Computed values

BN (No. 42) by PET-OMat-S (machine-learned potential) (remark: doubtful: it includes the strain energy of another functional's geometry) => ΔE relative to P63/mmc -7.37 meV atom⁻¹